DFT results

1. SnNi2Tm6 (Immm): r²SCAN resistivity times mean free path along worst axis 41.0 ×10⁻¹⁶ Ω m²